Crystal, Space group, System, Theory, Remark, Result
lead silicide PbSi₁₁, "P3m1, No. 156", -, DFT-r2SCAN, -, density of states within about 0.4 eV of the Fermi level 0.085 states/eV per atom
AgInI4, R-3m, -, PBE+D3(BJ), -, density of states within about 0.4 eV of the Fermi level 0.755 states/eV per atom
Au-Cd-Sn compound Au₁₀CdSn, "C2, No. 5", -, DFT-r2SCAN, -, density of states within about 0.4 eV of the Fermi level 0.278 states/eV per atom
Au-In-Sn compound Au₉InSn₂, "P2, No. 3", "+3.6% biaxial strain parallel to (001), zero out-of-plane strain", WC, -, density of states within about 0.4 eV of the Fermi level 0.328 states/eV per atom
iron antimonide FeSb₃, "Im3̄, No. 204", with the lattice vectors of RhSb₃, DFT-PBEsol, -, density of states within about 0.4 eV of the Fermi level 0.756 states/eV per atom; spin polarisation near the Fermi level -67.10 %; shear modulus (Hill average) 43.82 GPa; Young's modulus (Hill average) 107.6 GPa; elastic constant C11 146.5 GPa; elastic constant C12 25.51 GPa
BaPb₃Al₂Bi₂O₁₂, "I4mm, No. 107", with the lattice vectors of BaPb₃Al₂Nb₂O₁₂, DFT-PBEsol, -, density of states within about 0.4 eV of the Fermi level 0.043 states/eV per atom
copper oxide Cu₃O₄, "I4₁/amd, No. 141", -, DFT-PBEsol, -, density of states within about 0.4 eV of the Fermi level 0.756 states/eV per atom
GeGa₂Sb₂Te₇, "P3̄m1, No. 164", -, MS2, doubtful, density of states within about 0.4 eV of the Fermi level 0.277 states/eV per atom
Hf2WMo3N6, P3m1, -, rev-vdW-DF2, -, density of states within about 0.4 eV of the Fermi level 0.362 states/eV per atom
AlBSb2, Amm2, -, r2SCAN+rVV10, -, density of states within about 0.4 eV of the Fermi level 0.360 states/eV per atom
platinum mercury sulfide Pt₂HgS₃, "P3̄m1, No. 164", with the lattice vectors of Pt₂HgSe₃, DFT-r2SCAN, -, density of states within about 0.4 eV of the Fermi level 0.209 states/eV per atom
Al₃B₅N₈, "P3m1, No. 156", -, DFT-PBEsol, -, density of states within about 0.4 eV of the Fermi level 0.180 states/eV per atom
ordered Ti₀.₈Zr₀.₂Se₂, "P3̄m1, No. 164", with the lattice vectors of Hf₄ZrSe₁₀, DFT (LDA), doubtful, density of states within about 0.4 eV of the Fermi level 0.338 states/eV per atom
TaTe2, Pa-3, -, DFT (LDA), -, density of states within about 0.4 eV of the Fermi level 1.181 states/eV per atom
Al₈C₃N₄, "R3̄m, No. 166", under 5 GPa, DFT-PBE, -, density of states within about 0.4 eV of the Fermi level 0.095 states/eV per atom
Ca2Cu6P5, I4/mmm, +2% biaxial strain in the (001) plane, AM05, -, density of states within about 0.4 eV of the Fermi level 0.207 states/eV per atom